First-principles data

crystal & symmetry & theory & result \\
\hline
Ga$_2$PdRu & P4/mmm & r2SCAN meta-GGA & partial DOS of Ru 4d states at E$_F$ per eV and Ru atom 0.56; partial DOS of Pd 4d states at E$_F$ per eV and Pd atom 0.23; partial DOS of Ga 4s states at E$_F$ per eV and Ga atom 0.057; partial DOS of Ga 4p states at E$_F$ per eV and Ga atom 0.17 \\
BC$_4$CuN$_4$ & P$\bar{4}$3m & r2SCAN meta-GGA & K/μ 9.23; speed of longitudinal sound waves 6.41 km s⁻¹; shear wave velocity 1.97 km s⁻¹; average speed of sound 2.25 km s⁻¹; Θ$_D$ 267 K; κ$_{min}$ 0.92 W m⁻¹ K⁻¹ \\